Calculated properties

rev-vdW-DF2 gives the reaction MoF6* + B* → MoF5* + BF* on Mo(110) precovered with 23.2 B per nm² (1.12 nm² cell) (remark: this method missed its lab check on clean surfaces' barriers; only an estimate, as no saddle converged; it binds differently on the clean surface; the top lies below the separated reactants or products) an energy of the transition state less that on the clean surface, both relative to the gas of 0.27 eV.

rev-vdW-DF2 predicts that C₂H₂* dissociation to 2 CH* on Ir(111) pre-covered with 16.5 Si atoms/nm² (A = 1.03 nm²) (remark: this method missed its lab check on clean surfaces' barriers; the layer has a lower arrangement that the search missed; the surface itself rearranges; the layer is metastable; the clean surface's value is doubtful) has an energy of the transition state less that on the clean surface, both relative to the gas of 0.97 eV.

HSE06-D3//r²SCAN+rVV10 predicts that SiH₄ adsorbed on the clean α-MoO₃(010) surface (coverage 0.77 per nm², reacted: split into SiH2 (on O) and H2 (unbound), 2 Si-H bonds opened and 1 H-H bond formed) (remark: not checked against measurements; electrons probably enter the slab's conduction band, so it's sensitive to the cell and method; other products may be lower) has a reactive adsorption energy from the gas (negative if exothermic) of -1.95 eV.

r²SCAN on PBEsol geometries gives randomly located nitrogen interstitial defects (N_i) in NiSi [Pnma] (12.0 defects per 100 lattice sites) (remark: a cell changed shape, which a film might not allow) a density of states at the Fermi level of 0.32 states/(eV atom).

ωB97M-V//PBE0-D3(BJ) gives the gas-phase reaction As(OEt)3 + NH3 → As(NH2)(OEt)2 + EtOH (remark: not checked against measurements; the barrier from the reactants' complex may be much higher) an activation enthalpy at 298 K (one step, from separated reactants) of 92.1 kJ/mol, a Gibbs energy of activation at 298 K and 1 bar (one step, from separated reactants) of 141 kJ/mol, a Gibbs energy of activation at 500 K and 1 bar (one step, from separated reactants) of 173 kJ/mol and a Gibbs energy of activation at 700 K and 1 bar (one step, from separated reactants) of 206 kJ/mol.

r²SCAN with spin–orbit coupling predicts that LuRu [Pm-3m] (structure optimized with r2SCAN) has a product ρλ of resistivity and mean free path (constant mean free path) of 7.02 ×10⁻¹⁶ Ω m².

harmonic transition-state theory on r²SCAN+rVV10//rev-vdW-DF2 predicts that SiCl₂N(CH₃)₂* dissociation to N(CH₃)₂* + SiCl₂* on Mo₃Si(110)-Si (remark: the same calculation in rev-vdW-DF2 missed its lab check on barriers) has a log10 of the forward rate constant in s⁻¹ (200 °C) of 6.7, a log10 of the forward rate constant in s⁻¹ (300 °C) of 7.9, a log10 of the forward rate constant in s⁻¹ (400 °C) of 8.7 and a log10 of the backward rate constant in s⁻¹ (300 °C, per site at unit coverages) of 10.8.

HSE06 ΔSCF on r²SCAN+rVV10 geometries predicts that an F atom (bonded to Ga; accepting an H bond from O; one of 2 alike) of intact adsorbed GaF3 on hydroxylated α-cristobalite SiO₂(101) (single silanols, 4.9 OH/nm²) (coverage 0.61 × 10¹⁴ cm⁻²) (remark: its lab check passed, but had no case like this) has a core-level F 1s binding energy (from the vacuum level of the adsorbate-free surface, calibrated to one measured line) of 691.17 eV.